DFT results

1. Mg2Al2Se5 (P-3m1): rev-vdW-DF2 theoretical density 3.91 g/cm³, ΔE vs. competing phases 19 meV per atom
2. Ca2PCl (R-3m): HSE06 calculated direct gap E_g^dir 2.55 eV
3. F2 O1 Tl4 (C2/m, No. 12): r2SCAN+rVV10 cell volume per atom 21.5 Å³/atom
4. Ba2Pt2Si (Immm): r2SCAN calculated band-gap energy 0.00 eV
5. Cs2 F6 Pb1 Sr1 (R3̄, No. 148): r2SCAN cell volume per atom 21.9 Å³/atom
6. K2 O4 Pd3 (R3̄m, No. 166): r2SCAN enthalpy of formation -0.88 eV/atom
7. Ba3 Bi1 In9 Te2 (I4/mmm, No. 139): r2SCAN+rVV10, for the best-conducting or the mean polarisation energy of the lowest-lying plasmon mode for the most conducting or the mean polarization 10.60 eV
8. ordered YTe₀.₅Se₁.₅ (Imm2, No. 44), wavelength: 633, thickness: 10: r2SCAN, from the optical spectrum Drude plasma energy ħω_p 3.79 eV